| Crystal | Case | Functional | Remark | Formation energy from the neutral site as built (charge 0) [eV] |
|---|---|---|---|---|
| regular Si atom (as a self-trapping site) near the interface of La-doped HfO2/SiO2 on Si(001) | 0.6 Å into the amorphous HfO2 from interface 2, the first interface of SiO2 with HfO2, at a site bonded to 4 O, Fermi level at the VBM of Si | DFT-r2SCAN | one site in one model; not checked against measurements | 0.00 |